When a neutral vacant Mo site in Mo₃Se₃I (R3̄) (relative to the pure elements, supercell of 28 atoms) is calculated with DFT (PBEsol), the defect formation energy is 2.15 eV. We ran r2SCAN meta-GGA on Sb substituting for Pb in Y2Au2Pb (P42/mnm) (1 in 8) and found that its energy of substitution is -0.36 eV. We ran DFT (PBEsol) on YRuSn3 (I4mm) (remark: without LO-TO splitting) and found that its highest-frequency Γ mode without LO–TO splitting is 268 cm^-1. We ran r2SCAN+SOC on a neutral La self-interstitial in Mg₂La₃Pt₂AuIn (Amm2) (relative to the pure elements, supercell of 36 atoms) (remark: doubtful: it includes the strain energy of another functional's geometry) and found that its defect formation energy is 2.97 eV. When a Nb-for-Ge substitution in Mn₂CoGe (F4̄3m) (1/8 substitution) is calculated with r2SCAN+rVV10, the N(E) within ~0.4 eV of E_F is 0.562 states/eV per atom, the spin polarization near the Fermi level is -37.19 %, the net spin magnetisation per cell is 66 μ_B and the highest spin moment of any atom is 3.756 μ_B. We ran HSE06 hybrid DFT on LaLuO₃ (R3̄) and found that its average volume per atom is 15.6 Å³/atom. We ran r2SCAN meta-GGA on neutral Ge on the Si site in ordered Ta₂CSi₀.₅Ge₀.₅ (P6̄m2) (relative to the pure elements, supercell of 32 atoms) and found that its defect formation energy is 0.16 eV. We ran r2SCAN meta-GGA on ZrTaAlC (P6₃mc) and found that its N(E) within ~0.2 eV of E_F is 0.316 states/eV per atom. When S substituting for O in KPtO6I (P312) (1 in 18) is calculated with r2SCAN+D3(BJ)-ATM, the theoretical widest gap in the density of states around E_F is 1.912 eV and the theoretical gap between the highest occupied and lowest unoccupied levels is 1.912 eV. When neutral Lu on the Y site in YLu₂TaO₇ (Cmcm) (relative to the pure elements, supercell of 44 atoms) is calculated with DFT (PBEsol), the defect formation energy is 0.46 eV. When MgYSc (P4/nmm) is calculated with DFT (PBEsol), the average volume per atom is 25.6 Å³/atom. When Hf₃Sn₂Se₅Te₅ (P1) is calculated with r2SCAN+rVV10, the N(E) within ~0.4 eV of E_F is 0.167 states/eV per atom. We ran r2SCAN meta-GGA on Cr substituting for Mn in a sheet of CaMnCl4 (1 in 6) and found that its lattice constant a is 3.899 Å, its lattice parameter b is 6.712 Å, its thickness t measured between outermost atomic centres is 3.108 Å, its average distance from the dopant site to its 6 nearest neighbors is 2.575 Å and its per-atom area change ΔA/A_0 is 0.093 %. We ran MACE-MPA-0+D3(BJ) (machine-learned potential) on a Ru-for-Si substitution in beta-Sr₂SiO₄ (P2₁/c) (1/4 substitution) and found that its energy of substitution is 8.32 eV. When ordered Si₀.₅Sn₀.₅(100) (C2) (13.2 Å thick hydrogen-passivated film) is calculated with r2SCAN+rVV10, the theoretical VBM–CBM gap is 1.27 eV. We ran HSE06 hybrid DFT on Li₄CuNCl₂(100) (Immm) (t_film = 3.6 Å) and found that its E_vac − E_CBM is 2.25 eV. When a Mn-for-Si substitution in β-Si₃N₄ (1/18 substitution) is calculated with DFT (PBEsol), the net spin magnetisation per cell is 3 μ_B and the highest spin moment of any atom is 2.290 μ_B. We ran rev-vdW-DF2 on a neutral vacant Mo site (site 3 of 3) in ZrMo₃S₆Te₂ (P3m1) (relative to the pure elements, supercell of 36 atoms) and found that its defect formation energy is 3.73 eV. When a neutral Si vacancy (10-fold site) in ZrNi3Ge2Si2 (Pm) (32-atom cell) is calculated with DFT (PBEsol) (remark: doubtful: a label or description may not fit the structure that was computed), the N(E) within ~0.4 eV of E_F is 0.497 states/eV per atom. We ran HSE06 hybrid DFT on an As-for-N substitution (3-fold site) in HgCN₂ (P2₁/c) (1/16 substitution) and found that its theoretical widest gap in the density of states around E_F is 2.776 eV and its theoretical gap between the highest occupied and lowest unoccupied levels is 2.776 eV. We ran r2SCAN+SOC on Pt substituting for Au in BaAuGe (P213) (25% Pt) and found that its N(E) within ~0.4 eV of E_F is 0.446 states/eV per atom. When Y3MnAl3Si2 (P-62m) is calculated with HSE06 hybrid DFT (remark: not the ground state), the N(E) within ~0.4 eV of E_F is 0.343 states/eV per atom, the spin polarization near the Fermi level is 3.41 % and the highest spin moment of any atom is 3.872 μ_B. We ran r2SCAN meta-GGA on CuIn₆Sb₂(101̄0) (P6̄2m) (t_film = 6.8 Å) and found that its surface energy per unit area is 0.31 J/m2. When Ag substituting for Ti in Ti4O5 (I4/m) (1 in 16) is calculated with DFT (PBEsol), the N(E) within ~0.4 eV of E_F is 0.381 states/eV per atom.